Calculated properties

fluorinated monoclinic HfO2(-111) surface (18.3 F/nm²), surface Hf atom (bonded to 5 F and 2 O, and to N of the adsorbate; 1.1 Å below the adsorbate-free surface's top heavy atom) beside intact adsorbed Zr(NMe2)4, adsorbed at an areal density of 0.76/nm²
functional: PBEsol ΔSCF on r²SCAN+rVV10 geometries
remark: its lab check passed, but had no case like this; the surface is metastable, as it has a lower form; its calibration, in a metal, may not carry over; a bond of the surface opens; less sure for a transition metal in a compound
Hf 4f7/2 binding energy (referenced to the vacuum level of the adsorbate-free surface, calibrated to one measured line): 24.54 eV

bare (111) surface of cubic bixbyite In2O3, Hf atom (bonded to 4 N, and to O of the surface) of intact adsorbed Hf(NMe2)4, adsorbed at an areal density of 0.56/nm²
functional: PBEsol ΔSCF on r²SCAN+rVV10 geometries
remark: its lab check passed, but had no case like this; its calibration, in a metal, may not carry over; less sure for a transition metal in a compound
Hf 4f7/2 binding energy (referenced to the vacuum level of the adsorbate-free surface, calibrated to one measured line): 20.64 eV

silanol-terminated SiO2 (α-cristobalite, (101) face) with 4.9 single ≡Si–OH sites per nm², Hf atom (in C7H17HfN2O2; bonded to 2 N and 2 O, and to 2 O of the surface) of the adsorbed product of the step O-Hf(NEtMe)3* + HCOOH → O-Hf(NEtMe)2(O2CH)* + HNEtMe (earlier: Hf(NEtMe)4 binds at O-H and loses NEtMe as HNEtMe), adsorbed at an areal density of 0.61/nm²
functional: HSE06 ΔSCF on r²SCAN+rVV10 geometries
remark: its lab check passed, but had no case like this; its calibration, in a metal, may not carry over; the product may have lower forms; less sure for a transition metal in a compound
Hf 4f7/2 binding energy (referenced to the vacuum level of the adsorbate-free surface, calibrated to one measured line): 21.88 eV

diamond(111) with a full monolayer of H, one on each top C, Hf atom (in C6H18HfN3; bonded to 3 N, and to C of the surface) of the adsorbed product of the step C-H* + Hf(NMe2)4 → C-Hf(NMe2)3* + HNMe2, adsorbed at an areal density of 1.14/nm²
functional: HSE06 ΔSCF on r²SCAN+rVV10 geometries
remark: its lab check passed, but had no case like this; its calibration, in a metal, may not carry over; the product may have lower forms; less sure, as electrons probably drifted into a level that the hole pulls down; less sure for a transition metal in a compound
Hf 4f7/2 binding energy (referenced to the vacuum level of the adsorbate-free surface, calibrated to one measured line): 19.96 eV

W(110) surface with a 1/2 ML (2×1) oxygen overlayer in threefold sites, Hf atom (in C6H18HfN3; bonded to 3 N, and to 2 O of the surface) of the adsorbed product of the step Hf(NMe2)4 → Hf(NMe2)3* + NMe2*, adsorbed at an areal density of 0.88/nm²
functional: PBEsol ΔSCF on r²SCAN+rVV10 geometries
remark: its lab check passed, but had no case like this; its calibration, in a metal, may not carry over; the product may have lower forms; less sure for a transition metal in a compound
Hf 4f7/2 core-level binding energy (CLBE, Fermi-level reference, aligned to one measured peak): 15.32 eV

amorphous Al2O3 bearing 7.2 OH groups per square nanometer, Hf atom (bonded to 4 O, and to 3 O of the surface) of intact adsorbed Hf(OiPr)4, adsorbed at an areal density of 0.45/nm²
functional: HSE06 ΔSCF on r²SCAN+rVV10 geometries
remark: its lab check passed, but had no case like this; one small patch, and a learned potential made the glass; the surface is metastable, as it has a lower form; its calibration, in a metal, may not carry over; less sure for a transition metal in a compound
Hf 4f7/2 binding energy (referenced to the vacuum level of the adsorbate-free surface, calibrated to one measured line): 21.29 eV